Simulation summary

| formula | system | method | IAO partial charge of Mn [e] | mean intrinsic atomic orbital charge per malonate ligand [e] | IAO charge per coordinated H2O (avg.) [e] | partial charge on the most positive H atom from intrinsic atomic orbital analysis [e] | spin population at the Mn center |
|---|---|---|---|---|---|---|---|
| [Mn(C₃H₂O₄)₂(H₂O)₂]2- (solvent: water) | octahedral, sextet, ligand bound by 4 carboxyl O; ligand, in any protonation state: malonate | ωB97M-V/SMD//B3LYP-D4 with no outer waters | 1.42 | -1.77 | 0.06 | 0.426 | 4.78 |